rhombohedral Sb by WC (remark: doubtful) → electronic density of states near the Fermi level (within about 0.2 eV) 0.064 states/eV per atom
wurtzite SiGe(11-20), d_slab = 7.9 Å, hydrogen termination by MACE-MPA-0 (machine-learned potential) → surface energy γ relative to the bulk crystal and gas-phase H2 0.164 J m⁻²
Ge2SbScSe5 (P3m1), 2D form, 1-layer-thick film by rev-vdW-DF2 (remark: doubtful) → ionization potential (IP) 5.11 eV
Al2NP(11-20) (R3m), slab thickness = 5.2 Å by DFT-PBEsol (remark: doubtful: it includes the strain energy of another functional's geometry) → surface energy 0.99 J m⁻²